We ran transition-state theory on rev-vdW-DF2//r2SCAN+rVV10 on the reaction CBr4(g) → CBr3* + Br* (dissociative adsorption; CBr3 goes to the In atom and Br to the N atom) at two bonded surface atoms (bare In and bare N) on clean (10-10) surface of InN (1.61 nm² simulation cell) (remark: r2SCAN+rVV10 missed its lab check on barriers) and found that its decadic logarithm of the rate per available site in 1/s, from the gas phase over the barrier, at 1 Torr and 400 °C is 4.1, its decadic logarithm of the rate per available site in 1/s, from the gas phase over the barrier, at 1 Torr and 550 °C is 3.6, its decadic logarithm of the rate per available site in 1/s, from the gas phase over the barrier, at 1 Torr and 700 °C is 3.4, its log₁₀ of the first-order rate constant for reaction from the adsorbed state, in s⁻¹, at 400 °C is 8.0, its log₁₀ of the first-order rate constant for reaction from the adsorbed state, in s⁻¹, at 550 °C is 8.9 and its log₁₀ of the first-order rate constant for reaction from the adsorbed state, in s⁻¹, at 700 °C is 9.5.
When the ligand transfer O* + COCl2 → O-COCl* + Cl*, which hands Cl to a top Si atom (originally bonded to 4 O) on amorphous SiO2 with 1.4 free OH per nm² (1.45 nm² cell) is calculated with transition-state theory on ωB97M-V//r2SCAN+rVV10 (remark: not checked against measurements; one patch of a glass that a learned potential made; the site is in a strained three-membered ring; the surface is metastable, as it has a lower form), the log10 of the rate in s⁻¹ at which a free site reacts over the barrier with the gas at 1 Torr, 150 °C is -13.6, the log10 of the rate in s⁻¹ at which a free site reacts over the barrier with the gas at 1 Torr, 250 °C is -10.9, the log10 of the rate in s⁻¹ at which a free site reacts over the barrier with the gas at 1 Torr, 350 °C is -9.0, the log10 of the first-order rate constant in s⁻¹ for reaction of the adsorbed reactant at 150 °C is -8.1, the log10 of the first-order rate constant in s⁻¹ for reaction of the adsorbed reactant at 250 °C is -4.2 and the log10 of the first-order rate constant in s⁻¹ for reaction of the adsorbed reactant at 350 °C is -1.6.
We ran transition-state theory on r2SCAN+rVV10 on the etch step (*Ge)Si(OH)3 + HF(g) → *GeH + SiF(OH)3(g) (HF breaking the last Si-Ge back bond) on Ge(111) surface with each topmost Ge atom bonded to one H atom (lateral cell size: 1.25 nm²) (remark: this method missed its lab check on barriers) and found that its log base 10 of the number of barrier crossings per second per open site from the gas at 25 °C and 1 Torr is -13.6, its log base 10 of the number of barrier crossings per second per open site from the gas at 250 °C and 1 Torr is -7.0, its log base 10 of the number of barrier crossings per second per open site from the gas at 600 °C and 1 Torr is -3.4, its base-10 logarithm of the first-order rate constant in s⁻¹ for reaction of the adsorbed reactant at 25 °C is -11.4, its base-10 logarithm of the first-order rate constant in s⁻¹ for reaction of the adsorbed reactant at 250 °C is -1.3 and its base-10 logarithm of the first-order rate constant in s⁻¹ for reaction of the adsorbed reactant at 600 °C is 4.1.
We ran transition-state theory on rev-vdW-DF2//r2SCAN+rVV10 on the reaction Si-H* + GaMe3 → Si-Me* + GaHMe2 (ligand's swap with surface hydrogen) on Si(100)-2×1 slab with the dangling bond of every dimer atom saturated by one H (computational cell spanning 1.18 nm^2) (remark: not checked against measurements) and found that its decadic logarithm of the rate of passage over the barrier (s⁻¹ per empty site) starting from gas at 1 Torr and 100 °C is -9.4, its decadic logarithm of the rate of passage over the barrier (s⁻¹ per empty site) starting from gas at 1 Torr and 200 °C is -7.4, its decadic logarithm of the rate of passage over the barrier (s⁻¹ per empty site) starting from gas at 1 Torr and 300 °C is -6.1, its decadic logarithm of the rate of passage over the barrier (s⁻¹ per empty site) starting from gas at 1 Torr and 400 °C is -5.2, its log10 of the first-order rate constant in s⁻¹ for barrier crossing from the adsorbed state at 100 °C is -3.4 and its log10 of the first-order rate constant in s⁻¹ for barrier crossing from the adsorbed state at 200 °C is -0.3.
When the etch step (*N)2(*NH)Si(CH3) + HF(g) → (*N)2(*NH)SiF + CH4(g) (HF replacing CH3) on β-Si3N4(0001) with a mixed termination of 6.0 NH2 nm⁻² and 6.0 NH nm⁻² (lateral cell size: 1.50 nm²) is calculated with transition-state theory on RPBE//r2SCAN+rVV10 (remark: r2SCAN+rVV10 missed its lab check on barriers; a higher saddle may lie on the way), the log base 10 of the number of barrier crossings per second per open site from the gas at 250 °C and 1 Torr is -12.9, the log base 10 of the number of barrier crossings per second per open site from the gas at 600 °C and 1 Torr is -6.4, the base-10 logarithm of the first-order rate constant in s⁻¹ for reaction of the adsorbed reactant at 25 °C is -22.9, the base-10 logarithm of the first-order rate constant in s⁻¹ for reaction of the adsorbed reactant at 250 °C is -7.3 and the base-10 logarithm of the first-order rate constant in s⁻¹ for reaction of the adsorbed reactant at 600 °C is 1.0.
We ran transition-state theory on HSE06-D3(BJ)//r2SCAN+rVV10 on the etch step (*GeH)(*Si)2Si(OH) + HF(g) → (*GeH)(*Si)SiF(OH) + *SiH (HF breaking the Si-Si back bond) on OH- and H-capped Si0.5Ge0.5(100) (each dimer's Si bearing OH, its Ge bearing H, on alternate sides of the row) (one Si whose initial neighbour distances are O 1.66, Si 2.35, Si 2.37, Ge 2.47 Å, in a 1.22 nm² cell) (remark: r2SCAN+rVV10 missed its lab check on barriers; one random arrangement of the alloy) and found that its log10 of the rate in s⁻¹ at which a free site reacts over the barrier with the gas at 1 Torr, 25 °C is -17.0, its log10 of the rate in s⁻¹ at which a free site reacts over the barrier with the gas at 1 Torr, 250 °C is -8.5, its log10 of the rate in s⁻¹ at which a free site reacts over the barrier with the gas at 1 Torr, 600 °C is -3.9, its log10 of the first-order rate constant in s⁻¹ for reaction of the adsorbed reactant at 25 °C is -16.9, its log10 of the first-order rate constant in s⁻¹ for reaction of the adsorbed reactant at 250 °C is -4.2 and its log10 of the first-order rate constant in s⁻¹ for reaction of the adsorbed reactant at 600 °C is 2.6.
We ran transition-state theory on HSE06-D3(BJ)//r2SCAN+rVV10 on the reaction O-SiHCl2* + H2O → O-SiHCl(OH)* + HCl (co-reactant's ligand exchange; following O-H* + SiHCl3 → O-SiHCl2* + HCl; the grafted Si is bonded to one O of the surface) on hydroxylated Al2O3(0001) of the α phase, with 15.3 bridging OH groups per nm² (computational cell spanning 1.37 nm^2) (remark: r2SCAN+rVV10 missed its lab check on barriers) and found that its decadic logarithm of the rate of passage over the barrier (s⁻¹ per empty site) starting from gas at 1 Torr and 100 °C is 3.2, its decadic logarithm of the rate of passage over the barrier (s⁻¹ per empty site) starting from gas at 1 Torr and 200 °C is 2.9, its decadic logarithm of the rate of passage over the barrier (s⁻¹ per empty site) starting from gas at 1 Torr and 300 °C is 2.7, its decadic logarithm of the rate of passage over the barrier (s⁻¹ per empty site) starting from gas at 1 Torr and 400 °C is 2.6, its log10 of the first-order rate constant in s⁻¹ for barrier crossing from the adsorbed state at 100 °C is 5.7 and its log10 of the first-order rate constant in s⁻¹ for barrier crossing from the adsorbed state at 200 °C is 7.0.